DFT results

Crystal, System, Theory, Remark, Result
a-InGaO (In:Ga = 1:1), "In atom (bonded to 6 O; 2.69 Å from the defect) at interstitial H (charge -1; as a hydroxyl; nearest metals In at 2.7 Å, In at 2.7 Å, Ga at 2.9 Å, In at 3.0 Å and In at 3.0 Å)", LAK on r2SCAN geometries, "such values missed their lab check, which had only other elements; a learned potential made the glass; metals trap two of the electrons, and in HSE06 such forms are almost never as stable as charge +1", C_Q(¹¹⁵In) -133 MHz
a-InGaZnO4 (cooling rate 3 K/ps), "In atom (bonded to 6 O at 2.13 to 2.36 Å), defect-free, quenched sample 4", DFT (r2SCAN), "such values missed their lab check, which had only other elements; a learned potential made the glass", C_Q(¹¹⁵In) 246 MHz; electric field gradient asymmetry parameter 0.08